Computed values

Nb5B6 (space group Cmmm), with the a axis shorter than b / r2SCAN (remark: not checked against measurements) / product ρλ of resistivity and mean free path (constant mean free path, along a): 11.6 ×10⁻¹⁶ Ω m² / product ρλ of resistivity and mean free path (constant mean free path, along b): 12.4 ×10⁻¹⁶ Ω m² / product ρλ of resistivity and mean free path (constant mean free path, along c): 13.9 ×10⁻¹⁶ Ω m² / product ρλ of resistivity and mean free path (constant mean free path, averaged over directions): 12.6 ×10⁻¹⁶ Ω m²